At the r2SCAN level, TiNi2Cu intermetallic [Pmmn] shows a line resistivity at 8 nm linewidth and 300 K (square cross-section, r2SCAN with any spin-orbit coupling correction) of 22.1 μΩ-cm, an electron Drude lifetime τD at T = 300 K from r2SCAN, with spin–orbit correction if any of 19.4 fs, a phonon-limited resistivity at 77 K from the Ziman formula (r2SCAN, including any spin-orbit correction) of 1.72 μΩ-cm, a plasma frequency (r2SCAN, with any SOC correction) of 4.23 eV, a phonon-limited TCR at 300 K of 0.378 % per K and a resistivity along the most resistive direction divided by that along the least resistive (r²SCAN, any spin-orbit correction included) of 2.70.
At the r2SCAN level, CaNiGe2 (calcium nickel germanide) [Cmcm] shows a line resistivity at 8 nm linewidth and 300 K (square cross-section, r2SCAN with any spin-orbit coupling correction) of 28.0 μΩ-cm, an electron Drude lifetime τD at T = 300 K from r2SCAN, with spin–orbit correction if any of 9.4 fs, a phonon-limited resistivity at 77 K from the Ziman formula (r2SCAN, including any spin-orbit correction) of 3.80 μΩ-cm, a plasma frequency (r2SCAN, with any SOC correction) of 4.88 eV, a temperature coefficient of the phonon-limited resistivity at 300 K (r2SCAN, with any spin-orbit correction) of 0.356 % per K and a resistivity along the most resistive direction divided by that along the least resistive (r²SCAN, any spin-orbit correction included) of 2.06.
According to r2SCAN, CaMgPd intermetallic [Pnma] has a line resistivity at 8 nm linewidth and 300 K (square cross-section, r2SCAN with any spin-orbit coupling correction) of 19.9 μΩ-cm, an electron Drude lifetime τD at T = 300 K from r2SCAN, with spin–orbit correction if any of 23.9 fs, a phonon-limited resistivity at 77 K from the Ziman formula (r2SCAN, including any spin-orbit correction) of 1.66 μΩ-cm, a plasma frequency (r2SCAN, with any SOC correction) of 4.57 eV, a temperature coefficient of the phonon-limited resistivity at 300 K (r2SCAN, with any spin-orbit correction) of 0.360 % per K and a resistivity along the most resistive direction divided by that along the least resistive (r²SCAN, any spin-orbit correction included) of 1.37.
According to r2SCAN, Ti6Al2H (titanium aluminum hydride) [Fm-3m] has a line resistivity at 8 nm linewidth and 300 K (square cross-section, r2SCAN with any spin-orbit coupling correction) of 86.0 μΩ-cm, an electron Drude lifetime τD at T = 300 K from r2SCAN, with spin–orbit correction if any of 12.4 fs, a phonon-limited resistivity at 77 K from the Ziman formula (r2SCAN, including any spin-orbit correction) of 6.49 μΩ-cm, a plasma frequency (r2SCAN, with any SOC correction) of 2.52 eV, a temperature coefficient of the phonon-limited resistivity at 300 K (r2SCAN, with any spin-orbit correction) of 0.387 % per K and a resistivity along the most resistive direction divided by that along the least resistive (r²SCAN, any spin-orbit correction included) of 1.00.
At the r2SCAN level, hexagonal Pd2Si shows a line resistivity at 8 nm linewidth and 300 K (square cross-section, r2SCAN with any spin-orbit coupling correction) of 34.7 μΩ-cm, an electron Drude lifetime τD at T = 300 K from r2SCAN, with spin–orbit correction if any of 11.0 fs, a phonon-limited resistivity at 77 K from the Ziman formula (r2SCAN, including any spin-orbit correction) of 4.46 μΩ-cm, a plasma frequency (r2SCAN, with any SOC correction) of 4.52 eV, a temperature coefficient of the phonon-limited resistivity at 300 K (r2SCAN, with any spin-orbit correction) of 0.352 % per K and a resistivity along the most resistive direction divided by that along the least resistive (r²SCAN, any spin-orbit correction included) of 1.37.
At the r2SCAN level, Ti4GaN2 [Cmcm] shows a line resistivity at 8 nm linewidth and 300 K (square cross-section, r2SCAN with any spin-orbit coupling correction) of 26.1 μΩ-cm, an electron Drude lifetime τD at T = 300 K from r2SCAN, with spin–orbit correction if any of 14.6 fs, a resistivity due to phonon scattering at 77 K, calculated with Ziman's formula of 2.92 μΩ-cm, a plasma frequency (r2SCAN, with any SOC correction) of 3.07 eV, a temperature coefficient of the phonon-limited resistivity at 300 K (r2SCAN, with any spin-orbit correction) of 0.431 % per K and a resistivity along the most resistive direction divided by that along the least resistive (r²SCAN, any spin-orbit correction included) of 4.02.
According to r2SCAN, CaNi2Si2 (calcium nickel silicide) [I4/mmm] has a line resistivity at 8 nm linewidth and 300 K (square cross-section, r2SCAN with any spin-orbit coupling correction) of 22.0 μΩ-cm, an electron Drude lifetime τD at T = 300 K from r2SCAN, with spin–orbit correction if any of 12.3 fs, a phonon-limited resistivity at 77 K from the Ziman formula (r2SCAN, including any spin-orbit correction) of 1.73 μΩ-cm, a plasma frequency (r2SCAN, with any SOC correction) of 5.51 eV, a temperature coefficient of the phonon-limited resistivity at 300 K (r2SCAN, with any spin-orbit correction) of 0.382 % per K and a resistivity along the most resistive direction divided by that along the least resistive (r²SCAN, any spin-orbit correction included) of 1.10.
According to r2SCAN, GaZr3N2 [P63/mmc] has a line resistivity at 8 nm linewidth and 300 K (square cross-section, r2SCAN with any spin-orbit coupling correction) of 86.5 μΩ-cm, an electron Drude lifetime τD at T = 300 K from r2SCAN, with spin–orbit correction if any of 7.8 fs, a resistivity due to phonon scattering at 77 K, calculated with Ziman's formula of 7.63 μΩ-cm, a plasma frequency (r2SCAN, with any SOC correction) of 3.04 eV, a temperature coefficient of the phonon-limited resistivity at 300 K (r2SCAN, with any spin-orbit correction) of 0.408 % per K and a resistivity along the most resistive direction divided by that along the least resistive (r²SCAN, any spin-orbit correction included) of 1.01.